RPBE gives chlorine in an interstitial position in cubic Fe [Im-3m, no. 229] (ferromagnetic, energetically preferred site, Cl with 6 Fe neighbors) a shortest Cl-Fe distance of 2.00 Å and a distance of Cl from the nearest ideal Fe site of 1.43 Å.